DFT results

Ca2SiGeO6 (Fm-3m)
functional: HSE06 hybrid DFT
atomic volume: 9.7 Å3/atom

Ti5Si (Cmmm)
functional: r2SCAN meta-GGA
atomic volume: 16.1 Å3/atom